{"formula": "B on Si's site near the interface of nitrided SiO2 on 4H-SiC(11-20)", "case": "1.9 Å into the 4H-SiC from interface 1", "xc": "r²SCAN", "remark": "one site in one model; one charge is only metastable; the same calculation in HSE06 missed its lab check", "Fermi level above the 4H-SiC VBM at which charge states +1 and 0 have equal formation energy [eV]": -0.29}